antiferroelectric orthorhombic (Pbca) Hf$_{0.5}$Zr$_{0.5}$O$_2$ doped with carbon at 3.12% of the anion sites and compensated by vacancies at 3.12% of the oxygen sites (no applied stress, one SQS realization with cell contents Hf$_{16}$Zr$_{16}$C$_2$O$_{60}$) was studied in GGA-PBEsol (remark: not checked against measurements), where its E − E_Pca2_1 equals -6.1 meV per formula unit. Within ωB97X-D3(BJ), the protolytic cleavage of a ligand from Ti(CH$_3$)Cl$_3$ by CH$_3$CH(CH$_3$)OH yielding Ti(CH$_3$CH(CH$_3$)O)(CH$_3$)Cl$_2$ and HCl in the gas phase is found to have an entropy of activation at 298 K with respect to the free reactants (singlet channel, 1 bar standard state) of -177.5 J/(mol K) and a ΔE$_{ZPE}$ (singlet TS minus separated reactants) of -10.0 kJ/mol. Within binary-encounter-Bethe (BEB) theory on G0W0 levels//ωB97X-D3(BJ), gaseous TiCp(NMe2)3 (name: (cyclopentadienyl)tris(dimethylamido)titanium) (remark: not checked against measurements) is found to have an electron-impact total ionization cross section (TICS) at 50 eV of 41.8 Å², an electron-impact total ionization cross section (TICS) at 70 eV of 43.9 Å², an electron-impact total ionization cross section (TICS) at 100 eV of 42.5 Å², an electron-impact total ionization cross section (TICS) at 200 eV of 33.5 Å², an electron-impact total ionization cross section (TICS) at 500 eV of 19.6 Å² and an electron-impact total ionization cross section (TICS) at 1000 eV of 11.8 Å². Within r2SCAN+rVV10, the reaction N-H* + AlCl3 → N-AlCl2* + HCl (first ligand exchange) on NH$_2$-functionalized Si(100)-(2×1) with one NH$_2$/H pair on each dimer, identically oriented throughout the row (1.18 nm² surface cell) is found to have an outward dipole moment change Δμ per cell after the reaction step, relative to the surface before it, excluding any gas-phase product of -0.61 e Å. the reaction H2* + Cl* → HCl* + H* on Si-terminated IrSi(011) (axes b < a < c) precovered with 8.9 Cl per nm² (1.57 nm² surface supercell) was studied in RPBE//rev-vdW-DF2 (remark: not checked against measurements), where its reaction energy with each species adsorbed separately equals -0.96 eV. grain-boundary Mg in bcc W, S3 (112)[1$\bar{1}$0] symmetric tilt boundary (segregation site: most open W, boundary area per solute atom = 0.74 nm²) was studied in r²SCAN (remark: this method missed its lab check), where its segregation energy ΔE$_{seg}$ from a bulk W substitutional site (negative if bound) equals 0.13 eV. Within r2SCAN+rVV10, AsH3 adsorbed on bare wurtzite ZnO(10-10) (coverage 0.75 per nm², intact) is found to have a shortest interfacial As-Zn bond, adsorbate As to substrate Zn of 2.50 angstrom and a largest change in As-H bond length on adsorption of -0.019 angstrom. Within r²SCAN, the nearest metal to an H on metal at an O vacancy holding two H (charge +2) in amorphous oxide with a metal composition of In:Ga:Zn = 1:3:6 (remark: such values missed their lab check; a learned potential made the glass; some sites aren't minima in HSE06; some sites include a lasting rearrangement of the glass) is found to have a gallium-71 quadrupolar coupling magnitude C_Q averaged across 6 sites where the atom is gallium of 18.7 MHz, a lowest absolute value of e²qQ/h (C_Q) for ⁷¹Ga among 6 such sites occupied by gallium of 11.1 MHz, a ⁷¹Ga nuclear quadrupole coupling constant C_Q (largest absolute value, 6 sites with Ga in that position) of 26.6 MHz and a 1σ width of the distribution of ⁷¹Ga quadrupolar coupling magnitudes C_Q over 6 sites where that atom is gallium of 5.1 MHz.